[r2SCAN] the Mo adatom on Si-terminated C11b MoSi2(101), ideal cut, lowest-energy termination (remark: not checked against measurements; this ideal face wouldn't be stable in equilibrium; may not be converged with the cell's size): E_form^eff (T = 300 °C, vs. bulk crystal at exact stoichiometry) = 2.12 eV
[RPBE] Ti adatom on the Si-terminated C49 TiSi2(021) surface, most stable rearrangement of the surface atoms found with 1×1 periodicity (remark: not checked against measurements; uses lower magnetic states in which it wasn't relaxed): E_form^eff (T = 300 °C, vs. bulk crystal at exact stoichiometry) = 1.50 eV